Calculated properties

With B1WC, we obtain for Bi2Sr2Ba in P-3m1 (fixed BaSr2Sb2 cell) a computed bandgap energy of 0.9 eV.

With SOGGA, we obtain for Al3P2Sb in I-4m2 (biaxial ε_∥ = +1%, (001) plane) a computed bandgap energy of 0.8 eV.

Calculations on Cu3Te2 in P-3m1 (on the lattice of Ag3Te2) with HISS yield a computed bandgap energy of 0.0 eV.

Calculations on AlGaCuIr in Cmme with HSE12s+SOC yield a computed bandgap energy of 0.0 eV.

Calculations on Mg3ZnSe2Te2 in R3m with PBEsol0 yield a computed bandgap energy of 2.8 eV.

With HSE06, we obtain for MoPd4 in R-3m (+0.75% biaxial strain in the (0001) plane) a computed bandgap energy of 0.0 eV.

With HSE06, we obtain for LaCd2 in Fd-3m a computed bandgap energy of 0.0 eV.

Calculations on gallium antimonide in P4_2/mnm with HSE06 yield a computed bandgap energy of 0.7 eV. When GaSb (cubic, F-43m) is measured, the band gap is 0.72 eV (300 K).

With LDA, we obtain for MgB2C2 in I4/mcm a computed bandgap energy of 0.9 eV.

With B3LYP, we obtain for Li3F2Cl in P-3m1 a computed bandgap energy of 6.4 eV.

Calculations on Be2HgMgTe4 in P3m1 (fixed CdHgBe2Te4 cell) with rMGGAC yield a computed bandgap energy of 1.8 eV.

Calculations on NaCaBi in F-43m with r²SCAN50 yield a computed bandgap energy of 3.4 eV.

With GW (G0W0 from r²SCAN), we obtain for GePtS2Se2 in Imm2 (fixed SnPtS2Se2 cell) a computed bandgap energy of 1.2 eV.

With HSE06, we obtain for IrAu3 in Pm-3m (on the lattice of IrPd3) a computed bandgap energy of 0.0 eV.

With WC, we obtain for Au4AgIn in C2/m a computed bandgap energy of 0.0 eV.

With r²SCAN+rVV10, we obtain for Pb2Sn2S2TeSe in Pm (-1.2% [100] uniaxial strain) a computed bandgap energy of 0.9 eV.

With PBEsol, we obtain for ZrZnNi4 in F-43m (at 2.5 GPa) a computed bandgap energy of 0.0 eV.

With r²SCAN, we obtain for SrCaAg2Au2Si4 in C222 (on the lattice of SrCaAg2Cu2Si4) a computed bandgap energy of 0.0 eV.

With r²SCAN, we obtain for PbCd3STe3 in P3m1 (fixed Cd3HgSTe3 cell) a computed bandgap energy of 1.1 eV.

Calculations on TlRbSe in R3m (fixed RbTlS cell) with HSE12s+SOC yield a computed bandgap energy of 1.7 eV.

With HSE06+D3, we obtain for Al2Se2ClBr in Cm (fixed Al2Te2ClBr cell) a computed bandgap energy of 3.8 eV.

Calculations on BeZnSe2 in I-42d with r²SCAN yield a computed bandgap energy of 3.2 eV.

With vdW-DF3-opt1, we obtain for SnZrHfS6 in R3 a computed bandgap energy of 0.3 eV.

With HISS+SOC, we obtain for AlMgAu6 in Fm-3m a computed bandgap energy of 0.0 eV.

Calculations on CdZn5SSe5 in Cm with DSH yield a computed bandgap energy of 2.7 eV.

Calculations on barium peroxide in Immm with MS2 yield a computed bandgap energy of 2.5 eV.

Calculations on Zn4Cd2SeS5 in P1 with HSE06 yield a computed bandgap energy of 2.6 eV.

Calculations on Zn4Au5Ag in C2/m with optB88-vdW yield a computed bandgap energy of 0.0 eV.

With HSE03, we obtain for AuBrCl in P2_1/m a computed bandgap energy of 0.0 eV.

Calculations on In2SrSe4 in I422 with DD-RSH-CAM yield a computed bandgap energy of 3.0 eV.

With DD-r²SCANH, we obtain for GaAlTe2 in Pnma a computed bandgap energy of 1.6 eV.

With HSE06, we obtain for PbAl2Fe3 in P-6m2 a computed bandgap energy of 0.0 eV.